Calculated properties

Sn2SiC (P-6m2)
functional: LDA
DOS within ~0.2 eV of EF: 0.400 states/eV per atom
avg. Fermi velocity vF: 3.770 10⁵ m/s

HgSTe4 (Pmmn)
functional: PBE
atomic volume: 33.2 Å3/atom

InGaTe2 (I4/mcm), +0.8% uniaxial strain parallel to [001]
functional: PET-OMAD-S (machine-learned potential)
atomic volume: 28.5 Å3/atom

BaPbZr2O6 (P4/mmm)
functional: PBE
atomic volume: 14.9 Å3/atom

Pb2SSe (R-3m)
functional: r2SCAN
remark: doubtful: it includes the strain energy of another functional's geometry
heat of formation: -0.67 eV/atom

LiBiTi2O6 (Pmm2), +1.2% uniaxial strain along [100]
functional: PBE
remark: doubtful
reciprocal of the direction-averaged inverse hole effective mass: 1.723 m_0

LuBa2Cu3O6 (P4/mmm), biaxially strained by -2.4% in the (001) plane
functional: r2SCAN
(001) out-of-plane strain: 2.261 %

aluminium diboride (P6/mmm), biaxially strained by +2.25% in the (10-10) plane
functional: WC
atomic volume: 9.0 Å3/atom